Calculated properties

Compound & Case & Functional & Remark & Nearest-neighbor Ir–Ge distance (4 Ge atoms) [Å] \\
\hline
Ge (germanium) & substitutional Ir, charge -1 & hybrid DFT (HSE06) & rough, as its electronic state depends on the k-points & 2.36 \\